SrPt4In in F-43m, No. 216 was studied in r2SCAN, where its volume per atom equals 19 Å3/atom. Within LDA, In3AlSbAs3 in Pmm2, No. 25 is found to have a Debye temperature (elastic) of 251.9 K. Within HSE06+BSE, ScAl2N3 in P3m1, No. 156 (P = 4 GPa) is found to have an Eb (lowest direct exciton) of 0.472 eV, a lowest bright exciton energy of 3.848 eV and a n at 589 nm including e–h interaction of 2.456. Within PBEsol, Al2AsSb in I-42d, No. 122 is found to have a volume per atom of 26 Å3/atom.